Nd3SbO7 in Cmcm by r²SCAN (remark: 4f levels left out) => energy above the ground-state hull 0.0 meV per atom, ρ 6.88 g/cc, DFT+SOC formation energy -3.095 eV/atom
CoCl$_2$·4H$_2$O in P2$_1$/c, #14 by r²SCAN+U+rVV10 => energy above the ground-state hull 0.0 meV per atom, ρ 2.30 g/cc